First-principles data

Calculations on the reaction Ru(chd)(CO)3 → Ru(chd)(CO)2* + CO* (Ru(chd)(CO)3 = tricarbonyl(1,3-cyclohexadiene)ruthenium) at a full inhibitor layer of 3-hexyne (bound by hexyne → C6H9* + ½ H2; 2.8 per nm²) on TiN(100) (clean surface) (1.78 nm² cell, gas at 10 Pa) with transition-state theory on optB88-vdW//r²SCAN+rVV10 (remark: not checked against measurements; from a constrained structure, not a true saddle; the product can fall back, so it assumes a further step that takes 1 s; with estimated vibrations) yield a log10 of the net rate per site in s⁻¹, ignoring competing reactions (150 °C) of -20.4, a log10 of the net rate per site in s⁻¹, ignoring competing reactions (250 °C) of -19.4 and a log10 of the net rate per site in s⁻¹, ignoring competing reactions (350 °C) of -18.7.
With transition-state theory on rev-vdW-DF2//r²SCAN+rVV10, we obtain for the reaction SiH2(NEt2)2 → SiH(NEt2)2* + H* (SiH2(NEt2)2 = bis(diethylamino)silane) at a full inhibitor layer of butanethiol (bound by BuSH → C4H9S* + ½ H2; 5.7 per nm²), less one molecule per cell, on pristine Ru(0001) (1.57 nm² cell, gas at 10 Pa) (remark: not checked against measurements; an unconfirmed saddle; assumes that the H is carried off; with estimated vibrations) a log10 of the net rate per site in s⁻¹, ignoring competing reactions (150 °C) of -13.9, a log10 of the net rate per site in s⁻¹, ignoring competing reactions (250 °C) of -12.0 and a log10 of the net rate per site in s⁻¹, ignoring competing reactions (350 °C) of -10.6.
With transition-state theory on r²SCAN+rVV10, we obtain for the reaction Ru(tmm)(CO)3 → RuC7H6O3* (in which its C bonds to the surface's O; Ru(tmm)(CO)3 = tricarbonyl(trimethylenemethane)ruthenium) on adsorbate-free amorphous HfO2 (1.19 nm² cell, gas at 10 Pa) (remark: this method missed its lab check on sticking probabilities; one patch of a glass that a learned potential made; the adsorbed molecule has a nearly broken bond; the product can fall back, so it assumes a further step that takes 1 s) a log10 of the net rate per site in s⁻¹, ignoring competing reactions (150 °C) of 1.6, a log10 of the net rate per site in s⁻¹, ignoring competing reactions (250 °C) of -1.5, a log10 of the net rate per site in s⁻¹, ignoring competing reactions (350 °C) of -3.7 and a log10 of the net rate per site in s⁻¹, ignoring competing reactions (450 °C) of -5.3.
Calculations on the reaction Hf(MeCp)2Me2 → Hf(MeCp)Me2* + MeCp* (Hf(MeCp)2Me2 = dimethylbis(methylcyclopentadienyl)hafnium) at a full inhibitor layer of aniline (bound by aniline → C6H6N* + ½ H2; 2.7 per nm²) on pristine W(110) (1.48 nm² cell, gas at 10 Pa) with transition-state theory on rev-vdW-DF2//r²SCAN+rVV10 (remark: not checked against measurements; from a constrained structure, not a true saddle; the final products' energy is unknown; the inhibitors move aside, over an unknown barrier; with estimated vibrations) yield a log10 of the net rate per site in s⁻¹, ignoring competing reactions (150 °C) of -61.5, a log10 of the net rate per site in s⁻¹, ignoring competing reactions (250 °C) of -50.4 and a log10 of the net rate per site in s⁻¹, ignoring competing reactions (350 °C) of -42.8.
Calculations on the reaction O-H* + RuCpEt(CO)2 → O-RuEt(CO)2* + CpH (RuCpEt(CO)2 = dicarbonyl(cyclopentadienyl)(ethyl)ruthenium) at a full inhibitor layer of bis(dimethylamino)dimethylsilane (bound by SiMe2(NMe2)2 + H* → SiC4H12N* + C2H7N; 2.1 per nm²) on amorphous SiO2 surface with an OH density of 4.1 nm⁻² (1.45 nm² cell, gas at 10 Pa) with transition-state theory on rev-vdW-DF2//r²SCAN+rVV10 (remark: not checked against measurements; an unconfirmed saddle; one patch of a glass that a learned potential made; the separated products may be too high; the slab has a lower form; with estimated vibrations) yield a log10 of the net rate per site in s⁻¹, ignoring competing reactions (150 °C) of -22.4, a log10 of the net rate per site in s⁻¹, ignoring competing reactions (250 °C) of -18.5 and a log10 of the net rate per site in s⁻¹, ignoring competing reactions (350 °C) of -15.8.
Calculations on the reaction HfCp(NMe2)3 → C11H22HfN3* + H* (by C-H scission; HfCp(NMe2)3 = (cyclopentadienyl)tris(dimethylamido)hafnium) at a full inhibitor layer of butanoic acid (bound by nPrCOOH → C4H7O2* + ½ H2; 6.1 per nm²), less one molecule per cell, on pristine Cu(111) (1.48 nm² cell, gas at 10 Pa) with transition-state theory on rev-vdW-DF2//r²SCAN+rVV10 (remark: not checked against measurements; a higher saddle may lie on the way; a product has no bond to the surface, and might desorb; an unconfirmed saddle; assumes that the H is carried off; the inhibitors move aside, over an unknown barrier; with estimated vibrations) yield a log10 of the net rate per site in s⁻¹, ignoring competing reactions (150 °C) of -32.5, a log10 of the net rate per site in s⁻¹, ignoring competing reactions (250 °C) of -26.8 and a log10 of the net rate per site in s⁻¹, ignoring competing reactions (350 °C) of -22.9.
With transition-state theory on HSE06-D3(BJ)//r²SCAN+rVV10, we obtain for the reaction O-H* + Ru(EtCp)2 → O-Ru(EtCp)* + EtCpH (Ru(EtCp)2 = bis(ethylcyclopentadienyl)ruthenium) at a full inhibitor layer of bis(dimethylamino)dimethylsilane (bound by SiMe2(NMe2)2 + H* → SiC4H12N* + C2H7N; 2.0 per nm²), less one molecule per cell, on amorphous MoO3 with an OH density of 4.1 nm⁻², as a model of native Mo oxide (1.46 nm² cell, gas at 10 Pa) (remark: not checked against measurements; from a constrained structure, not a true saddle; one patch of a glass that a learned potential made; the adsorbed precursor is ionized, so this holds only at about one per cell; with estimated vibrations) a log10 of the net rate per site in s⁻¹, ignoring competing reactions (150 °C) of -20.1, a log10 of the net rate per site in s⁻¹, ignoring competing reactions (250 °C) of -16.5 and a log10 of the net rate per site in s⁻¹, ignoring competing reactions (350 °C) of -14.0.